{"compound": "SiO2(101) (α-cristobalite, 4.9 single silanols/nm²)", "system": "band of the Hf-N stretch of N bonded to two C and Hf (mixed with the skeletal bend at N bonded to two C and Hf; the lower in wavenumber of 2 such; one mode per cell) at the reacting site after the step O-H* + HfCp(NMe2)3 → O-Hf(C5H5)(NMe2)2* + HNMe2, 1.6 nm² supercell", "method": "PBEsol", "remark": "not checked against measurements; the product may have lower forms; rough, from few k-points", "IR intensity per cell summed over both in-plane directions [km/mol]": 12}